Simulation summary

1. 2H-MoS2 in #194, Mo-site Mn: DFT-HSE06 (remark: less sure for a partly filled d or f shell; a charge may not be stable; this method missed its lab check) charge-state transition level (-1/-2) under the CBM 0.00 eV
2. H in an interstitial position in amorphous In-Ga-Sn-Zn oxide (In:Ga:Sn:Zn = 2:1:1:2), mean of the values at the individual sites: DFT-HSE06 (remark: a learned potential made the glass; not checked against measurements; the RPA puts such levels lower in energy; some of its traps are shallow in r2SCAN, and may ionise in a larger cell) charge-state transition level (+1/-1) under the CBM -0.86 eV, +1/-1 defect level depth below the conduction band edge (positive = below E_C), after any hop to a lower-energy site in each charge state -0.87 eV